At the PBEsol ΔSCF on r2SCAN+rVV10 geometries level, a Hf atom (in HfI2; bonded to 2 I, and to 3 O of the surface) of the adsorbed product of the step O-H* + O-HfI3* → (O)2HfI2* + HI (earlier: HfI4 binds at O-H and loses I as HI) on hydroxylated monoclinic HfO2(-111), with 2.3 terminal OH and 2.3 bridging OH per nm² (coverage 0.76 per nm²) (remark: not checked against measurements; the product may have lower forms; less sure for a transition metal in a compound) shows a core-level Hf 4f7/2 binding-energy shift (relative to Hf bonded to 4 I in gaseous HfI4) of -2.22 eV.